First-principles data

Q: What does HSE06 on r2SCAN geometries give for an O atom (bonded to 1 In, 1 Ga and 2 Zn; 3.14 Å from the defect) at an O vacancy holding two H (charge +2; as one H on metal and a hydroxyl; the missing O was bonded to 2 In, 1 Ga and 1 Zn; nearest metals Ga at 1.9 Å, Zn at 2.1 Å, In at 2.3 Å, In at 2.5 Å and Zn at 3.3 Å) in non-crystalline InGaZnO4 formed by cooling at 3 kelvin per picosecond (remark: such values missed their lab check; a learned potential made the glass)?
A: The oxygen-17 quadrupolar coupling C_Q is -3.63 MHz.